Calculations on Ru(10-11): cyclo[CCHCH(O)CHCH]* → cyclo[CCCH(O)CHCH]* + H* with r²SCAN+rVV10//rev-vdW-DF2 (remark: the same calculation in rev-vdW-DF2 missed its lab check) yield an activation energy from the adsorbed reactant of 0.88 eV. With optB88-vdW//rev-vdW-DF2, we obtain for the elementary step CH3CH2C(O)CCCHCHC* + * → CH3CH2C(C)O* + CCHCHC* on Mo(321) (remark: the same calculation in rev-vdW-DF2 missed its lab check) an activation energy from the adsorbed reactant of 0.93 eV. With r²SCAN+rVV10//rev-vdW-DF2, we obtain for the reaction PH* → H* + P* on Al-terminated θ-CuAl2(001) (remark: the same calculation in rev-vdW-DF2 missed its lab check) an activation energy from the adsorbed reactant of 0.51 eV. Calculations on the surface reaction CH2C(ads) → CH2(ads) + C(ads) on aluminum-terminated γ-TiAl(110) with r²SCAN+rVV10//rev-vdW-DF2 (remark: the same calculation in rev-vdW-DF2 missed its lab check; the slab's lower magnetic state isn't used) yield an activation energy from the adsorbed reactant of 1.34 eV. With r²SCAN+rVV10//rev-vdW-DF2, we obtain for loss of one H atom from adsorbed CHNH2 to the surface, forming CNH2* and H*, on Si-terminated CoSi2(111) (remark: the same calculation in rev-vdW-DF2 missed its lab check) an activation energy from the adsorbed reactant of 0.85 eV. Calculations on the reaction RhCl(CO)2* → Rh(CO)2* + Cl* on Rh(111) precovered with 7.9 CO per nm² (1.01 nm² cell) with rev-vdW-DF2 (remark: this method missed its lab check on clean surfaces' barriers; an adsorbed state may be short-lived; the barrier may be too high, as the path starts above the reactants' lowest state; the layer rearranges into a higher form than its reference, and a lower one may exist) yield an activation energy from the adsorbed reactant of 0.49 eV. With RPBE//rev-vdW-DF2, we obtain for SiI3N(C(CH3)(NCH3))(CH3)_ad → Me-amd_ad + SiI3_ad at the Si-terminated (011) surface of MnP-structured RhSi (b < a < c) (Me-amd: N,N'-dimethylacetamidinate) (remark: a lower, chelated state may have been missed; only an estimate, as no saddle converged; a reactant or product has no intact minimum; further bonds break past the saddle; the reactant is unbound in this method, so this means little) an activation energy from the adsorbed reactant of 0.68 eV. With r²SCAN+rVV10//rev-vdW-DF2, we obtain for the splitting of Ta((CH3)3CNH)(NH3) into Ta(NH3) and (CH3)3CNH (all species adsorbed) on nitrogen-terminated epsilon-TaN(10-11) (remark: the same calculation in rev-vdW-DF2 missed its lab check) an activation energy from the adsorbed reactant of 0.99 eV. With r²SCAN+rVV10//rev-vdW-DF2, we obtain for the dissociation of adsorbed CH2C into adsorbed CH2 and C on Si/Ti-terminated C54 TiSi2(131) (a < b < c setting) (remark: the same calculation in rev-vdW-DF2 missed its lab check) an activation energy from the adsorbed reactant of 1.71 eV. Calculations on the splitting of surface-bound CH2CHC into surface-bound CHCHC and one hydrogen adatom on the molybdenum/silicon-terminated (110) face of tetragonal MoSi2 with RPBE//rev-vdW-DF2 yield an activation energy from the adsorbed reactant of 1.21 eV. With RPBE//rev-vdW-DF2, we obtain for the reaction CHCCHC* → CCHC* + CH* on Ir(111) (remark: a much lower path may exist) an activation energy from the adsorbed reactant of 1.27 eV. Calculations on *Al(C2H5)3Cl → *Al(C2H5)3 + *Cl on the Al/Ni-terminated NiAl(110) facet with RPBE//rev-vdW-DF2 (remark: only an estimate, as no saddle converged) yield an activation energy from the adsorbed reactant of 0.43 eV. Calculations on the formation of MoOCl3* and NH3* from MoO(NH3)Cl3* on the Mo/N-terminated (001) facet of β-phase Mo2N with optB88-vdW//rev-vdW-DF2 (remark: the same calculation in rev-vdW-DF2 missed its lab check; only an estimate, as no saddle converged) yield an activation energy from the adsorbed reactant of 0.97 eV. Calculations on cyclo[CH(SiI3)CHCHCHCH]* ⟶ (Cp)* + SiI3* on NiSi(111) with mixed Ni/Si termination with rev-vdW-DF2 (remark: this method missed its lab check) yield an activation energy from the adsorbed reactant of 0.61 eV and an E_a,app (from the gas-phase reactant) of -1.51 eV. With rev-vdW-DF2, we obtain for HI* → H* + I* on Al/Co-terminated CoAl(110) (remark: this method missed its lab check; the saddle is mainly another motion than the bond's breaking) an activation energy from the adsorbed reactant of 0.03 eV and an E_a,app (from the gas-phase reactant) of -0.63 eV. Calculations on the reaction HI* → H* + I* on Co/Si-terminated CoSi(100) with optB88-vdW//rev-vdW-DF2 (remark: the same calculation in rev-vdW-DF2 missed its lab check; the saddle is mainly another motion than the bond's breaking) yield an activation energy from the adsorbed reactant of 0.06 eV and an E_a,app (from the gas-phase reactant) of -0.71 eV. Calculations on C2H2* -> CHC* + H* on δ-Ni2Si(100) with Ni termination, in the b < a < c setting with RPBE//rev-vdW-DF2 yield an activation energy from the adsorbed reactant of 1.15 eV and an E_a,app (from the gas-phase reactant) of -0.28 eV. With rev-vdW-DF2, we obtain for the reaction AlH2(acac)* → AlH(acac)* + H* on Cu(111) (acac: acetylacetonate) (remark: this method missed its lab check; the saddle is mainly another motion than the bond's breaking; further bonds break past the saddle) an activation energy from the adsorbed reactant of 0.17 eV and an E_a,app (from the gas-phase reactant) of -1.23 eV. With optB88-vdW//rev-vdW-DF2, we obtain for splitting of chemisorbed SiF3 into adsorbed SiF2 and a fluorine adatom on Si-terminated WSi2(112) with the tetragonal structure (remark: the same calculation in rev-vdW-DF2 missed its lab check; the saddle has no imaginary mode on a rigid slab) an activation energy from the adsorbed reactant of 0.46 eV. Calculations on CNH(ads) → NH(ads) + C(ads) on mixed-terminated (N/Ti) TiN(100) with RPBE//rev-vdW-DF2 yield an activation energy from the adsorbed reactant of 1.50 eV. Calculations on loss of one N atom from adsorbed CCN to the surface, forming C2* and N*, on Al-terminated Al3Ta(110) with rev-vdW-DF2 (remark: this method missed its lab check) yield an activation energy from the adsorbed reactant of 1.42 eV. Calculations on the reaction NiO(CH2CHCH2)* → NiO* + CH2CHCH2* on Ni(111) with r²SCAN+rVV10//rev-vdW-DF2 (remark: the same calculation in rev-vdW-DF2 missed its lab check) yield an activation energy from the adsorbed reactant of 0.83 eV.